DFT-r2SCAN gives Zn$_2$TlAlCl$_4$ (No. 8) a mean distance between the zinc site and the 3 closest atoms of 2.859 Å.